Computed values

Fe₂NiPt(100) surface (I4/mmm), film thickness 7.3 Å
functional: DFT-LDA
net magnetization: 1.68 μB/atom

NiPd₂(100) surface (I4/mmm), film thickness 4.1 Å
functional: optB88-vdW
net magnetization: 0.54 μB/atom

ScV3O6 (R3)
functional: HSE06 hybrid DFT
net magnetization: 0.60 μB/atom

CrPd4 (I4/m)
functional: mBEEF
remark: not the ground state
net magnetization: 0.70 μB/atom

Fe₅MnNi₄ (Pmmm)
functional: DFT (PBEsol)
remark: doubtful
net magnetization: 1.16 μB/atom

Pd₇V(100) surface (I4/mmm), film thickness 9.7 Å
functional: DFT (PBEsol)
net magnetization: 0.05 μB/atom

AsFe₅ (Cmmm)
functional: HSE06 hybrid DFT
net magnetization: 2.28 μB/atom

Fe₂MnNi (P3m1)
functional: DFT (PBEsol)
net magnetization: 0.31 μB/atom

CoCu₁₀PdPt₂ (Pm)
functional: OFR2
net magnetization: 0.13 μB/atom

GeO₄V(110) surface (I4₁md), film thickness 4.4 Å
functional: mBEEF
net magnetization: 0.17 μB/atom

RuRhCo (I4mm)
functional: WC
remark: doubtful
net magnetization: 0.26 μB/atom

Fe₂Ir₃Zn(101) surface (P4/mmm), film thickness 10.4 Å
functional: DFT (PBEsol)
net magnetization: 0.77 μB/atom

β-cobalt pyroarsenate
functional: HSE06 hybrid DFT
net magnetization: 0.55 μB/atom

GaMn₂ (Fmmm)
functional: HISS
net magnetization: 2.63 μB/atom
expt.: GaMn2 (D022, I4/mmm): saturation moment per atom = 0.47 μB

CoNi₅(112̄0) surface (P6̄m2), film thickness 7.3 Å
functional: HSE06 hybrid DFT
remark: doubtful: the run may have ended in a false, metastable or unconverged electronic or spin state
net magnetization: 1.04 μB/atom

Co₂FeMnNi₆ (P2₁/m)
functional: DFT (PBEsol)
net magnetization: 1.28 μB/atom

F₄LiMn(001) surface (P2₁/c), film thickness 13.1 Å
functional: LDA+U
net magnetization: 0.67 μB/atom

CrPdP (P-62m), (10-10) surface, 21.9 Å film
functional: r2SCAN meta-GGA
net magnetization: 1.08 μB/atom

Co₂La(112̄0) surface (P6/mmm), film thickness 3.9 Å
functional: HISS
remark: doubtful: the cells may be in different spin or electronic states, so their differences needn't come from the stated change
net magnetization: 1.00 μB/atom

Al₃CoNiRh(112̄0) surface (P3m1), film thickness 8.2 Å
functional: r2SCAN meta-GGA
net magnetization: 0.19 μB/atom

CrISe (Pmmn)
functional: DFT-LDA
net magnetization: 1.00 μB/atom

titanium orthosilicate (TiSiO₄), (010) surface slab, thickness: approx. 9 Å, indexing: ordered cell, substitution: Se for outermost O
functional: HISS
remark: doubtful: the run may have ended in a false, metastable or unconverged electronic or spin state
net magnetization: 0.05 μB/atom

Ni₃Ru₄, (100) surface slab, slab thickness ca. 8 Å, Miller indices {221} in the underlying cubic lattice, Fe substitution at the outermost Ru positions
functional: DFT-LDA
net magnetization: 0.48 μB/atom

TbH2O2Cl (P21/m), (010) surface, 3.6 Å film
functional: HLE17
remark: not the ground state
net magnetization: 1.00 μB/atom

Mn4AlGa3Ge4 (I4mm)
functional: DFT (PBEsol)
net magnetization: 0.55 μB/atom

Co₄NiPd(010) surface (Amm2), film thickness 6.4 Å
functional: r2SCAN meta-GGA
net magnetization: 1.48 μB/atom

Al₃MnSc₃Si₂(101̄0) surface (P6̄2m), film thickness 22.8 Å
functional: r2SCAN meta-GGA
remark: not the ground state
net magnetization: 0.25 μB/atom

Al₂Co₃Ti₂(112̄0) surface (R3m), film thickness 5.5 Å
functional: r2SCAN meta-GGA
remark: doubtful
net magnetization: 0.36 μB/atom

MnO₆Sr₂Zr (Fm3̄m)
functional: DFT (PBEsol)
remark: not the ground state
net magnetization: 0.30 μB/atom

Pt5Ni (P-62m), (10-10) surface, 4.1 Å film
functional: HISS
net magnetization: 0.79 μB/atom

triclinic copper tungstate
functional: DFT (PBEsol)
remark: not the ground state
net magnetization: 0.16 μB/atom

Cr₂HfMn₆Zr₃ (R3m)
functional: r2SCAN meta-GGA
remark: doubtful
net magnetization: 0.53 μB/atom